Simulation summary

r2SCAN shifted to the HSE06 gap run on K2NaSnF8 (P2/m) finished: 589 nm refractive index along an indicatrix axis inclined at 38° to a = 1.35, RI at 589 nm (along b) = 1.36, refractive index (589 nm, 37° from c) = 1.47